First-principles data

[r2SCAN] KLiReF6 (P-31c): energy offset ΔE to the next same-spin valence band = 0.00 eV
[r2SCAN+rVV10] Rb2MnTe2 (Ibam): energy offset ΔE to the next same-spin valence band = 0.02 eV
[r2SCAN+U] LiSrLa3MnO8 (Amm2): energy offset ΔE to the next same-spin valence band = 0.10 eV
[r2SCAN+U] FeVO4·H2O (P-1): energy offset ΔE to the next same-spin valence band = 0.03 eV
[r2SCAN+rVV10] C12H8CuMo3N4O11 (P-1): energy offset ΔE to the next same-spin valence band = 0.25 eV
[r2SCAN+U] LiCeP4O12 (C2/c): energy offset ΔE to the next same-spin valence band = 0.00 eV
[r2SCAN+rVV10] Tl3CeU2Se6 (C2/m): energy offset ΔE to the next same-spin valence band = 0.02 eV
[r2SCAN+U+rVV10] Co3MnO8 (R-3m): energy offset ΔE to the next same-spin valence band = 0.07 eV
[r2SCAN+rVV10] Ba2CuUS5 (Cmc2_1): energy offset ΔE to the next same-spin valence band = 0.12 eV
[r2SCAN+rVV10] C30H34Co2N4O8 (P-1): energy offset ΔE to the next same-spin valence band = 0.08 eV, ΔE to VB top of opposite spin = 0.27 eV
[r2SCAN+U] CaMn8O16 (Pc): energy offset ΔE to the next same-spin valence band = 0.00 eV
[r2SCAN+U] MgNiF4 (Cmmm): energy offset ΔE to the next same-spin valence band = 0.13 eV